Simulation summary

HfGeO₄(100) surface (I4₁/amd, no. 141), 10.0 Å film
functional: DFT-PBEsol
electron affinity: 4.04 eV

NaAgCdSe2 (P3m1), (11-20) surface, 6.5 Å film
functional: rMS-RPBEl
electron affinity: 3.24 eV

Sc₃AsTe₃(010) surface (P2₁/m, no. 11), 7.9 Å film
functional: DFT-PBEsol
electron affinity: 4.48 eV

ScTaO₄(100) surface (Pmn2₁, no. 31), 7.8 Å film
functional: sX-LDA
electron affinity: 2.94 eV

PbCdOCl₂(010) surface (P2₁/c, no. 14), 6.0 Å film
functional: BEEF-vdW
electron affinity: 3.79 eV

MgI₂ (P3m1, no. 156), freestanding sheet, 1 layer
functional: r2SCAN+D3(BJ)
electron affinity: 2.44 eV

SrBiF₅(010) surface (C2/c, no. 15), 8.0 Å film
functional: DFT-r2SCAN
electron affinity: 1.28 eV

Li₃CuCl₄(112̄0) surface (R3m, no. 160), 5.7 Å film
functional: HISS
electron affinity: 1.77 eV

InAl₂P₂Sb(100) surface (I4̄m2, no. 119), 4.1 Å film
functional: DFT-HSE06
electron affinity: 3.22 eV

AgHS (Aem2, no. 39), freestanding sheet, 4 layers
functional: rVV10
electron affinity: 3.65 eV

gray As, freestanding sheet, 2 layers
functional: DFT (LDA)
electron affinity: 4.35 eV

GaAl₂As₃(100) surface (Pmn2₁, no. 31), 4.0 Å film
functional: DFT (LDA)
electron affinity: 3.76 eV